DFT results

TiBa2S4 [P2_1/m], Al dopant on a Ti site | r²SCAN+rVV10 with HSE06 band edges | spectral width of the emission at room temperature (e⁻ capture, initial q = 0) 0.48 eV